Simulation summary

amorphous InGaZnO4 with a low mass density of 5.53 g cm⁻³, In atom (bonded to 5 O; to 6 O without the defect; 2.52 Å from the defect) at an O vacancy (charge 0; the missing O was bonded to 4 In; nearest metals In at 2.0 Å, In at 2.1 Å, In at 2.5 Å, In at 2.5 Å and Ga at 3.5 Å) by r²SCAN (remark: not checked against measurements; a learned potential made the glass; with the core hole its sign may differ) => initial-state In 1s core-level binding energy shift relative to the In average in the defect-free film 0.10 eV, defect-induced initial-state shift in the In 1s binding energy of the same atom 0.18 eV
non-crystalline In2O3, In atom (bonded to 6 O; 3.98 Å from the defect) at interstitial H (charge -1; as a hydroxyl; nearest metals In at 2.5 Å, In at 2.5 Å, In at 2.6 Å, In at 2.8 Å and In at 2.8 Å) by r²SCAN (remark: not checked against measurements; a learned potential made the glass; it may ionize in a larger cell; metals trap two of the electrons, and in HSE06 such forms are almost never as stable as charge +1; includes a lasting rearrangement of the glass; without the cell's charged background, about 0.2 eV higher per unit of positive charge; with the core hole its sign may differ) => initial-state In 1s core-level binding energy shift relative to the In average in the defect-free film 0.07 eV, defect-induced initial-state shift in the In 1s binding energy of the same atom 0.10 eV
amorphous phase of In-Ga-Zn-O with 4:1:1 cation stoichiometry, In atom (with a share of the trapped electrons; neighbours O at 2.18, 2.19, 2.23 and 2.56 Å; nearest metal In at 2.95 Å; 1.73 Å from the defect) at an O vacancy holding one H (charge -1; as H on metal; the missing O was bonded to 2 In and 1 Ga; nearest metals In at 1.7 Å, In at 1.8 Å, In at 2.1 Å, In at 3.0 Å and In at 3.6 Å) by r²SCAN (remark: not checked against measurements; a learned potential made the glass; it may ionize in a larger cell; metals trap two of the electrons, and in HSE06 such forms are almost never as stable as charge +1; without the cell's charged background, about 0.2 eV higher per unit of positive charge; with the core hole its sign may differ) => initial-state In 1s core-level binding energy shift relative to the In average in the defect-free film 0.45 eV, defect-induced initial-state shift in the In 1s binding energy of the same atom 0.20 eV
amorphous phase of In-Ga-Zn-O with 2:1:1 cation stoichiometry, In atom (bonded to 5 O; 2.64 Å from the defect) at an O vacancy (charge +2; the missing O was bonded to 4 In; nearest metals In at 2.1 Å, In at 2.2 Å, In at 2.6 Å, In at 2.9 Å and In at 3.5 Å) by r²SCAN (remark: not checked against measurements; a learned potential made the glass; without the cell's charged background, about 0.2 eV higher per unit of positive charge; with the core hole its sign may differ) => initial-state In 1s core-level binding energy shift relative to the In average in the defect-free film 0.10 eV, defect-induced initial-state shift in the In 1s binding energy of the same atom -0.12 eV
amorphous InZnO_x (In/Zn = 1/1), In atom (bonded to 5 O; 3.51 Å from the defect) at interstitial H (charge -1; as H on metal; nearest metals Zn at 1.7 Å, Zn at 1.8 Å, In at 2.2 Å, Zn at 3.3 Å and Zn at 3.3 Å) by r²SCAN (remark: not checked against measurements; a learned potential made the glass; usually not the lowest form at this charge; includes a lasting rearrangement of the glass; without the cell's charged background, about 0.2 eV higher per unit of positive charge; with the core hole its sign may differ) => initial-state In 1s core-level binding energy shift relative to the In average in the defect-free film -0.11 eV, defect-induced initial-state shift in the In 1s binding energy of the same atom -0.26 eV
amorphous InGaO_x (In/Ga = 3/1), In atom (bonded to 5 O; 3.66 Å from the defect) at an O vacancy holding one H (charge +1; as H on metal; the missing O was bonded to 1 In and 2 Ga; nearest metals Ga at 2.1 Å, In at 2.3 Å, Ga at 2.7 Å, Ga at 3.3 Å and In at 3.5 Å) by r²SCAN (remark: not checked against measurements; a learned potential made the glass; without the cell's charged background, about 0.2 eV higher per unit of positive charge; with the core hole its sign may differ) => initial-state In 1s core-level binding energy shift relative to the In average in the defect-free film 0.13 eV, defect-induced initial-state shift in the In 1s binding energy of the same atom 0.32 eV
amorphous phase of In-Ga-Zn-O with 4:2:3 cation stoichiometry, In atom (bonded to 4 O; to 5 O without the defect; 3.89 Å from the defect) at an O vacancy (charge +2; the missing O was bonded to 1 In, 1 Ga and 2 Zn; nearest metals Zn at 2.1 Å, In at 2.5 Å, Ga at 2.6 Å, Zn at 2.7 Å and Zn at 3.5 Å) by r²SCAN (remark: not checked against measurements; a learned potential made the glass; includes a lasting rearrangement of the glass; without the cell's charged background, about 0.2 eV higher per unit of positive charge; with the core hole its sign may differ) => initial-state In 1s core-level binding energy shift relative to the In average in the defect-free film 0.14 eV, defect-induced initial-state shift in the In 1s binding energy of the same atom 0.03 eV
amorphous phase of In-Ga-Zn-O with 3:1:1 cation stoichiometry, In atom (bonded to 5 O; 2.86 Å from the defect) at an O vacancy (charge +2; the missing O was bonded to 2 In and 2 Zn; nearest metals Zn at 2.2 Å, Zn at 2.7 Å, In at 2.9 Å, Ga at 3.1 Å and Ga at 3.1 Å) by r²SCAN (remark: not checked against measurements; a learned potential made the glass; without the cell's charged background, about 0.2 eV higher per unit of positive charge; with the core hole its sign may differ) => initial-state In 1s core-level binding energy shift relative to the In average in the defect-free film 0.49 eV, defect-induced initial-state shift in the In 1s binding energy of the same atom 0.12 eV
amorphous In-Ga-Zn oxide (In:Ga:Zn = 10:1:1), In atom (bonded to 6 O; 3.66 Å from the defect) (the higher in shift of 2 such) at an O vacancy holding two H (charge 0; as two H on metals; the missing O was bonded to 4 In; nearest metals In at 2.1 Å, In at 2.2 Å, In at 2.3 Å, In at 2.3 Å and In at 3.4 Å) by r²SCAN (remark: not checked against measurements; a learned potential made the glass; with the core hole its sign may differ) => initial-state In 1s core-level binding energy shift relative to the In average in the defect-free film -0.11 eV, defect-induced initial-state shift in the In 1s binding energy of the same atom 0.07 eV
amorphous InZnO_x (In/Zn = 1/3), In atom (bonded to 5 O and 1 H; to 6 O without the defect; 2.42 Å from the defect) at an O vacancy holding two H (charge +2; as one H on metal and a hydroxyl; the missing O was bonded to 1 In and 3 Zn; nearest metals Zn at 1.9 Å, Zn at 1.9 Å, In at 2.4 Å, Zn at 2.5 Å and Zn at 3.0 Å) by r²SCAN (remark: not checked against measurements; a learned potential made the glass; without the cell's charged background, about 0.2 eV higher per unit of positive charge; with the core hole its sign may differ) => initial-state In 1s core-level binding energy shift relative to the In average in the defect-free film 0.23 eV, defect-induced initial-state shift in the In 1s binding energy of the same atom 0.34 eV
amorphous phase of In-Ga-Zn-O with 2:1:2 cation stoichiometry, In atom (bonded to 5 O and 1 H; to 6 O without the defect; 2.24 Å from the defect) at an O vacancy holding one H (charge +1; as H on metal; the missing O was bonded to 2 In and 2 Zn; nearest metals Zn at 1.8 Å, Zn at 1.9 Å, In at 2.2 Å, In at 2.6 Å and Ga at 3.4 Å) by r²SCAN (remark: not checked against measurements; a learned potential made the glass; without the cell's charged background, about 0.2 eV higher per unit of positive charge; with the core hole its sign may differ) => initial-state In 1s core-level binding energy shift relative to the In average in the defect-free film 0.41 eV, defect-induced initial-state shift in the In 1s binding energy of the same atom 0.47 eV
amorphous phase of In-Ga-Zn-O with 1:2:1 cation stoichiometry, In atom (bonded to 5 O; 3.47 Å from the defect) at interstitial H (charge +1; as a hydroxyl; nearest metals In at 2.7 Å, Ga at 2.9 Å, In at 2.9 Å, Ga at 3.2 Å and Ga at 3.3 Å) by r²SCAN (remark: not checked against measurements; a learned potential made the glass; includes a lasting rearrangement of the glass; without the cell's charged background, about 0.2 eV higher per unit of positive charge; with the core hole its sign may differ) => initial-state In 1s core-level binding energy shift relative to the In average in the defect-free film -0.26 eV, defect-induced initial-state shift in the In 1s binding energy of the same atom -0.08 eV
amorphous InGaO_x (In/Ga = 2/1), In atom (bonded to 6 O; 3.24 Å from the defect) at interstitial H (charge -1; as H on metal; nearest metals In at 1.8 Å, In at 2.2 Å, In at 2.5 Å, In at 3.0 Å and In at 3.2 Å) by r²SCAN (remark: not checked against measurements; a learned potential made the glass; usually not the lowest form at this charge; includes a lasting rearrangement of the glass; without the cell's charged background, about 0.2 eV higher per unit of positive charge; with the core hole its sign may differ) => initial-state In 1s core-level binding energy shift relative to the In average in the defect-free film -0.07 eV, defect-induced initial-state shift in the In 1s binding energy of the same atom 0.16 eV